r2SCAN with semicore states gives an O atom (bonded to 2 In and 1 Ga at 1.87 to 2.19 Å) in non-crystalline In–Ga–Zn oxide with [In]:[Ga]:[Zn] = 4:2:3 (quenched, defect-free, sample ID 1) (remark: such values missed their lab check; a learned potential made the glass) a ¹⁷O quadrupolar coupling constant C_Q of 4.44 MHz.

CCSD(T)//ωB97X-D3(BJ) predicts that the gas-phase dissociative electron attachment e⁻ + LaEtCl2 → LaEtCl + Cl⁻ (remark: not checked against measurements) has a thermochemical threshold E$_{th}$(0 K) of 1.80 eV.

DD-PBE0 on HSE06 geometries predicts that $\mathrm{V_{O}}$ in m-ZrO$_{2}$ (charge +1, spin 1/2, on the O site with 3 Zr at a mean 2.09 Å, about C1 symmetry, nucleus: O with 3 Zr at 2.06 to 2.12 Å, 3.63 Å from the atom with the most spin) has a ¹⁷O isotropic hyperfine coupling constant of -7.92 MHz, a ¹⁷O anisotropic hfi parameter (A∥ − a)/2 of -2.74 MHz, an eQV_zz/h at the ¹⁷O nucleus of 0.74 MHz and an atomic spin population (Voronoi partitioning) of 0.041 electrons.

LAK on r2SCAN geometries predicts that an O atom (bonded to 3 Ga; 3.22 Å from the defect) at an O vacancy holding two H (charge +2; as one H on metal and a hydroxyl; the missing O was bonded to 4 Ga; nearest metals Ga at 1.8 Å, Ga at 2.0 Å, Ga at 2.2 Å, Ga at 2.2 Å and Ga at 3.3 Å) in amorphous In-Ga mixed oxide with a molar In-to-Ga ratio of 1:2 (remark: such values missed their lab check; a learned potential made the glass) has a ¹⁷O quadrupolar coupling constant C_Q of 4.64 MHz.

r2SCAN+rVV10 gives isopropoxodimethylaluminium adsorbed on a full inhibitor layer of acetic acid (bound by AcOH + OH* → C2H3O2* + H2O; 3.4 per nm²), less one molecule per cell, on amorphous SiO$_{2}$ surface with an OH density of 4.1 nm⁻² (supercell area of 1.45 nm²) (remark: one patch of a glass that a learned potential made; the slab has a lower form) a d$_{min}$(Al_molecule–O_inhibitor) of 1.93 Å, a height of the precursor Al atom above the topmost heavy atom of the undisturbed layer of 0.4 Å and a net Bader charge of the adsorbed molecule of 0.03 e.

PBEsol on rescaled r2SCAN geometries predicts that an unsupported 0.77-nm-thick nanosheet with (100) faces, made of Ni1 Si1 (space group Pnma) (slab of 12 atomic layers cleaved to leave Si 0.87 Å above the underlying Ni plane on each face, upper face carrying an ordered array of 5.4 H adatoms per nm²) (remark: this method missed its lab check on elements' work functions) has an average work function of the top and bottom surfaces of 4.93 eV.

r2SCAN + spin-orbit coupling gives P2 Pd2 Sr1 (space group I4/mmm) (relaxed using the r2SCAN functional) a resistivity–mean free path product for transport along a, constant-λ approximation of 16.8 ×10⁻¹⁶ Ω m², a ρλ along the c axis at constant λ of 10.2 ×10⁻¹⁶ Ω m² and a ρ·λ (constant-MFP model, with ρ taken as 3/Tr σ) of 13.8 ×10⁻¹⁶ Ω m².

DFT-HSE06 predicts that $\mathrm{Fe_{Al}}$ in alpha-Al$_{2}$O$_{3}$ (charge 0, spin 5/2, about C3 symmetry, nucleus: O with 3 Al at 1.84 to 1.97 Å and 1 Fe at 1.92 Å, 1.92 Å from the atom with the most spin, mean of 3 alike) has a ¹⁷O isotropic hyperfine coupling constant of -11.7 MHz, a ¹⁷O anisotropic hfi parameter (A∥ − a)/2 of -2.60 MHz, an eQV_zz/h at the ¹⁷O nucleus of 2.16 MHz, an EFG asymmetry parameter η of 0.54, an atomic spin population (Voronoi partitioning) of 0.130 electrons and a PAW-sphere s spin population of the atom of 0.007 electrons.

ωB97M-V/SMD//B3LYP-D4 predicts that the aqueous-phase attack of the HF$_{2}$⁻ ion that cleaves the Si–N bond of Si(NH$_{2}$)$_{2}$F-NHSiH$_{3}$ (a cluster representing silicon nitride) (no further explicit waters, etchant at 1 mol/L, associative path) (remark: this method missed its lab check; probably overstates the barrier, as another protonated group would leave first; with so few waters the separated reactants lie too high, so the etchant seems too reactive; ωB97M-V's Si-N barriers are far below those from measured etch rates) has a gas-phase electronic term ΔE‡_gas of the Gibbs energy of activation at 25 °C of 8.4 kJ mol⁻¹, a solvation contribution to the Gibbs free energy of activation (implicit solvent, 25 °C) of 50.9 kJ mol⁻¹, a zero-point energy contribution to the Gibbs free energy of activation at 25 °C of -9.5 kJ mol⁻¹, a thermal enthalpy part of the Gibbs energy barrier at 25 °C of 1.3 kJ mol⁻¹ and an entropy term (-TΔS) of the free energy barrier at 25 °C of -1.5 kJ mol⁻¹.

r2SCAN+rVV10 predicts that wurtzite AlN containing 8.33 at.% indium relative to total cations ((0001)-oriented film at -2% biaxial strain, single Al$_{44}$In$_{4}$N$_{48}$ special quasirandom structure, monodomain) has a clamped-ion contribution to the piezoelectric constant e33 of -0.57 C/m2, an internal-strain term of e33 of 1.69 C/m2 and a clamped-ion C33 of 504 GPa.

r2SCAN+rVV10 predicts that P42/nmc-phase ZrO$_{2}$ whose cation sites are 3.12% Ba and whose O sites are 1.56% vacant, the vacancies compensating the dopant (Zr$_{31}$BaO$_{63}$ SQS supercell, one configuration, matched to the polar phase's (111) plane at 0% biaxial strain, own lowest-energy orientation) (remark: this method missed its lab check) has an energy referenced to the polar Pca21 film of 26.2 meV per formula unit.

r2SCAN molecular dynamics gives a primary Hf recoil in Hf1 O2 (monoclinic baddeleyite structure, axes a < b < c, β = 99°, bonded to 7 O, 192-atom cell at 0 K, kicked along [1 0.27 -0.19], 39° from pointing at a bonded neighbour, on a line that passes 0.9 Å from the O atom 4.3 Å ahead) a maximum displacement of the primary knock-on atom after a recoil of 35.7 eV of 3.17 Å.